First-principles data

BrCl3W [C2/m] (at 2 gigapascals) was studied in r²SCAN+rVV10, where its calculated band gap equals 0.21 eV.